When ThMn2Al2 [I4/mmm] is calculated with DFT (r2SCAN), the net magnetization is 0.00 μB/atom. When CsRbPdI6 [F-43m] is calculated with HSEsol, the net magnetization is 0.00 μB/atom. When YZnGa [P-6m2] is calculated with DFT (r2SCAN), the net magnetization is 0.00 μB/atom. When Tl2NiMnO6 [Fm-3m] is calculated with DFT-PBE, the net magnetization is 0.38 μB/atom.